Simulation summary

Formula	Space group	Functional	Result
monoclinic La$_{4}$BiO$_{4}$Br	C2/m	r2SCAN	net spin moment 0.00 μB per atom
rhombohedral La$_{5}$Co$_{3}$Te$_{4}$	R-3m	r2SCAN	maximum on-site magnetic moment 1.41 μB; μ_0M_s 0.08 T; Fermi-level spin polarization magnitude 18 %; energy by which FM order is favored over the best competing order 1 meV per magnetic atom